formula & space group & method & result \\
\hline
triclinic SrCu(SO$_{4}$)$_{2}$ & P$\bar{1}$ & r²SCAN & electron effective mass 22.00 mₑ \\
Sm3BeCrS7 & P63 & r²SCAN & modulus of the chromium nuclear quadrupole coupling e²Qq/h 3.69 MHz; highest Cr NQR frequency 1.84 MHz \\
monoclinic Sc$_{2}$Co$_{2}$Sn & C2/c & r²SCAN & volume 17 A^3/atom \\
tetragonal Zr$_{2}$Ru$_{5}$InB$_{2}$ & P4/mbm & r²SCAN & resistivity–mean free path product along the worst axis 21.6 ×10⁻¹⁶ Ω m² \\
tetragonal CuAl & I4$_{1}$/amd & r²SCAN & shortest Cu–Al bond length 2.61 Å \\
tetragonal Sr$_{2}$Zn$_{3}$Al$_{4}$Si & P$\bar{4}$m2 & r²SCAN & interband ε$_{2}$ at 0.5 eV 75; interband ε$_{2}$ at 0.75 eV 49; interband ε$_{2}$ at 1 eV 23; interband ε$_{2}$ at 1.25 eV 16; interband ε$_{2}$ at 1.5 eV 15; interband ε$_{2}$ at 2 eV 27 \\
orthorhombic Hf$_{3}$ZrCo$_{2}$ & Pmc2$_{1}$ & r²SCAN & L* value 77; colour parameter a* 1; CIE b* -3; chroma (C*$_{ab}$) 3 \\
tetragonal La$_{2}$AgAl$_{3}$Ge$_{4}$ & P$\bar{4}$m2 & r²SCAN & N_5d(E$_{F}$) of La in states/(eV·La atom) 0.39; N_4f(E$_{F}$) of La in states/(eV·La atom) 0.13; N_4d(E$_{F}$) of Ag in states/(eV·Ag atom) 0.034; N_3p(E$_{F}$) of Al in states/(eV·Al atom) 0.20; N_4s(E$_{F}$) of Ge in states/(eV·Ge atom) 0.043; N_4p(E$_{F}$) of Ge in states/(eV·Ge atom) 0.21 \\
Pd2Zn2In & P4/mbm & r²SCAN & L* value 80; colour parameter a* 2; CIE b* 5; chroma (C*$_{ab}$) 6 \\
triclinic C$_{7}$H$_{7}$Cl$_{2}$NO$_{2}$S & P$\bar{1}$ & r²SCAN+rVV10 & m$_{h}$* (13° from b) 2.4 mₑ; m* of holes at 15° from the normal to (100) 3.2 mₑ; hole mass 9° off the c-axis 11 mₑ \\
2H-AgFeO$_{2}$ & - & r²SCAN+U & linear pressure coefficient of E$_{g}$ -3.0 meV/GPa; computed slope of E$_{g}$ versus the natural logarithm of volume 0.42 eV; computed V(∂E$_{g}$^dir/∂V) 0.62 eV; logarithmic derivative of the magnetic moment with respect to volume 0.07; bulk modulus of elasticity 143 GPa \\
PdCu2Ga8 & C2/m & r²SCAN & L* value 91; colour parameter a* 0.00; CIE b* 1; chroma (C*$_{ab}$) 1 \\